Fe2MnAl (Immm) by r²SCAN => L* (CIELAB colour) 80, a* value 1, CIELAB b* 3, chroma (C*_ab) 3
trigonal LiTlOsCl₆ (P3̄1c) by r²SCAN+rVV10 shifted to the HSE06 gap => RI at 589 nm (polarization ⊥ c) 1.99, n_c(589 nm) 2.48